| Compound | Symmetry | Theory | Remark | Maximum zone-center phonon frequency (no LO-TO splitting) [1/cm] |
|---|---|---|---|---|
| Mn3Fe4Co2Ni | Pmmm | PET-OMat-S (machine-learned potential) | without LO-TO splitting | 254 |